Q: What does r²SCAN give for Hg2InLi2 (space group No. 127)?
A: The absolute value of the nuclear quadrupole coupling constant of indium is 92.3 MHz and the highest-frequency In NQR line is 15.4 MHz.

Q: What does r2SCAN+U+rVV10 give for C2H9MnNO7P2 (space group No. 9)?
A: The shortest H–O bond length is 0.99 angstrom, the shortest N–H bond length is 1.03 angstrom, the shortest H–C bond length is 1.09 angstrom, the shortest P–O bond length is 1.50 angstrom and the shortest Mn–O bond length is 2.11 angstrom.

Q: What does r²SCAN give for Ni2Rh3 (space group No. 12)?
A: The on-site magnetic moment m_Ni is 0.95 μ_B.

Q: What does r²SCAN give for TiPd6Sn (space group P4/mmm)?
A: The Pd–Pd nearest-neighbor distance is 2.73 angstrom, the shortest Ti–Pd bond length is 2.73 angstrom and the shortest Pd–Sn bond length is 2.79 angstrom.

Task: estimate the r²SCAN result for Cr2Na2Se6Ta (space group No. 12).
Answer: calculated VBM–CBM gap 0.24 eV

Task: estimate the r2SCAN+rVV10 result for C8H20AlNO (space group No. 2).
Answer: n-type DOS effective mass 1.4 m₀, effective conduction band density of states (300 K) 4e+19 cm⁻³, energy of the next conduction band above the lowest one 0.37 eV, hole effective mass m_p* 11 m₀, hole density-of-states effective mass 11 m₀ and VB effective density of states at room temperature 8.8e+20 cm⁻³

Q: What does r2SCAN+rVV10 give for the 119Sn Mössbauer parameters of Cs2NaSb2Sn (space group No. 72)?
A: The isomer shift at Sn nuclei (CaSnO3 or SnO2 standard) is 2.68 mm/s, the quadrupolar splitting for Sn is 0.02 mm/s, the electric field gradient V_zz at Sn is -0.26 ×10²¹ V/m² and the EFG asymmetry parameter η at the Sn site is 0.21.

Task: estimate the r2SCAN+rVV10 result for CePbRb2S4 (space group No. 10).
Answer: CBM effective mass 19.00 m₀

Q: What does r²SCAN give for Ga3Pd12W (space group No. 123)?
A: The average imaginary part of the interband relative permittivity (800–2500 nm) is 46.

Q: What does r2SCAN+U+rVV10 give for Cl6OSTi (space group No. 2)?
A: The per-atom electron population of the occupied Ti(3d) states is 2.2, the occupied Ti 3d band center relative to the valence band maximum is -2.26 eV, the per-atom electron population of the occupied O(2p) states is 4.7, the occupied O 2p band center relative to the valence band maximum is -4.25 eV, the per-atom electron population of the occupied S(3p) states is 2.4 and the occupied S 3p band center relative to the valence band maximum is -5.52 eV.

Q: What does r2SCAN+rVV10 give for PSb2Sn4 (space group No. 166)?
A: The bulk modulus B is 51 GPa.

Q: What does r²SCAN give for F8HgLi2Sr (space group No. 2)?
A: The formation energy from the elements is -2.50 eV/atom.

Task: estimate the r²SCAN result for O8Pt3Zn2 (space group No. 12).
Answer: CBM effective mass 1.20 m₀

Q: What does r2SCAN+U give for Cu2F6NiRb2 (space group No. 12)?
A: The largest local spin moment inside an integration sphere is 1.74 μ_B.

Task: estimate the r²SCAN result for YPtIn (space group P-62m).
Answer: bulk modulus B 110 GPa

Task: estimate the r²SCAN result for FePd5Cu4 (space group P4/mmm).
Answer: Fe-3d N(E_F) per eV per Fe atom 0.93, Pd-4d N(E_F) per eV per Pd atom 0.22 and Cu-3d N(E_F) per eV per Cu atom 0.16

Q: What does HSE give for AsCoO6Ru (space group No. 163)?
A: The calculated minimum direct band gap is 1.94 eV.

Task: estimate the r2SCAN+rVV10 result for C7H5CuN5O3 (space group No. 2).
Answer: n-type DOS effective mass 24 m₀, effective conduction band density of states (300 K) 3e+21 cm⁻³, splitting between the lowest CB and the next like-spin CB 1.03 eV, hole effective mass m_p* 9.1 m₀, hole density-of-states effective mass 6.3 m₀ and VB effective density of states at room temperature 3.9e+20 cm⁻³

Task: estimate the r2SCAN+rVV10 result for Se2SnY4 (space group No. 63).
Answer: shortest Y–Se bond length 2.78 angstrom and shortest Y–Sn bond length 3.04 angstrom

Task: estimate the r²SCAN result for RbNa2LiF4 (space group Cmcm).
Answer: shortest Li–F bond length 1.81 angstrom, shortest Na–F bond length 2.25 angstrom and shortest Rb–F bond length 2.81 angstrom

Q: What does r²SCAN give for NbVIr2 (space group P4/mmm)?
A: The net spin moment is 0.00 Bohr magnetons per atom.

Q: What does r²SCAN give for V3Mo2Ru (space group Cmmm) (remark: metallic, and in good metals electrons carry most of the heat)?
A: The Pugh ratio (K/G) is 2.43, the longitudinal sound velocity v_L is 6.63 km/s, the v_t is 3.42 km/s, the average speed of sound is 3.83 km/s, the Debye temperature θ_D is 473 K and the theoretical minimum κ_L is 1.3 W/(m K).

Q: What does r²SCAN give for Ge2MgNi3 (space group No. 194)?
A: The bare plasma frequency ω_pl is 5.39 eV, the rms band velocity at the Fermi level is 5.49 ×10⁵ m/s, the ρ_0 × λ is 10.3 ×10⁻¹⁶ Ω m², the lowest free-carrier plasma energy is 4.05 eV, the plasma frequency along the direction where it is highest is 5.94 eV and the resistivity × MFP along the best axis is 8.97 ×10⁻¹⁶ Ω m².

Task: estimate the r2SCAN+rVV10 result for γ-Hf(H2PO4)(PO4)·2H2O.
Answer: average Bader volume of Hf 9.8 Å³, average Bader volume of H 1.8 Å³, average Bader volume of P 2.7 Å³ and average Bader volume of O 17.4 Å³